Calculated properties

With VASP (tuned hybrid, single points), we obtain for a hole in corundum-structured In₂O₃ under strains of +0.7% and 0% an E_ST of 0.442 eV, a hopping barrier of 0.251 eV and a vertical (optical) detrapping energy of 1.70 eV.